Computed values

compound & space group & system & method & result \\
\hline
B$_2$HfMoTi & Amm2 & - & GGA-PBEsol & resistivity at 300 K 15.7 μΩ cm \\
LiScSn$_2$ & P4/mmm & element: Sn & r2SCAN, harmonic & lowest optical phonon at Γ (negative if imaginary) by r2SCAN 90 cm⁻¹; highest phonon at Γ without the LO shift by r2SCAN 293 cm⁻¹; lowest phonon among the waves that double the cell (negative if imaginary) by r2SCAN 46 cm⁻¹; most imaginary phonon (negative, or 0 if there is none) by r2SCAN 0 cm⁻¹; top of the phonon spectrum by r2SCAN 306 cm⁻¹; mean phonon frequency by r2SCAN 158 cm⁻¹ \\